Simulation summary

Compound; Space group; System; Functional; Calculated band gap [eV]; lab value
tetragonal Ba₂SrSn₃O₉; P4/mmm; -; rSCAN; 1.69; -
cubic Mg₂OsH₆; Fm3̄m; -; DFT (PBEsol); 3.23; -
2H-ZnS; -; +3.6% [112̄0]/[11̄00] shear strain; PBE0@PBE; 3.87; unstrained ZnS (2H, P63mc): band gap = 3.91 eV (2 K, gap at Gamma)
AuCu; Amm2; -; DFT (PBE); 0.00; -
V2STe2; P3m1; -; HSE06 hybrid DFT; 0.00; -
Sr4As2O; I4/mmm; -; r2SCANh; 2.05; -
PbHfO2S; P4/mmm; at 10 GPa; rev-vdW-DF2; 1.36; -
RbCl; Pm-3m; -; GW (G0W0 from PBE); 7.51; RbCl (Fm-3m): band gap = 8.29 eV
monoclinic ordered Ge₀.₈Si₀.₂; C2/m; -; AM05; 0.24; Ge0.8Si0.2 (alloy, Fd-3m): band gap = 0.86 eV (single crystal)
orthorhombic TaAg; Cmmm; -; DFT (PBEsol); 0.00; -
TlIn2P3; I-4m2; -; HSE03; 0.37; -
orthorhombic Sr₂Pt₅Zn₅; Amm2; -; r2SCAN+D3(BJ)+SOC; 0.00; -
orthorhombic GaAl₂NSb₂; Imm2; -; revTPSS; 0.00; -
tetragonal PbSnO₂S; P4/mmm; -; rev-vdW-DF2; 0.00; -
orthorhombic YZrNO₂; Pmma; -; DFT (PBE); 0.90; -
trigonal VPtS₂Se₂; P3̄m1; -; LDA (VWN); 0.00; -
zinc-blende YN; -; -; GW (G0W0 from PBE); 2.58; YN (Fm-3m): band gap = 1.5 eV
tetragonal CO₂; P4₃2₁2; -; DFT (PBE); 6.53; -
tetragonal VTaC₂; P4/mmm; -; AM05; 0.00; -
orthorhombic SrZrPt₂Ga₂; Imm2; at 0.5 gigapascals; PW91; 0.00; -
tetragonal HfNbO₄; P4/mmm; -; DFT (PBEsol); 0.00; -
rhombohedral Cd₅S₂SeTe₂; R3m; -; r2SCAN meta-GGA; 0.45; -
monoclinic ZnSiO₃; Cm; +2% axial strain along [001] at fixed cross-section; PBE+D3; 1.03; -
trigonal HfZrTiN₃; P3̄m1; P3̄m1-type order, 33% pairs of dissimilar atoms; DFT-LDA; 0.00; -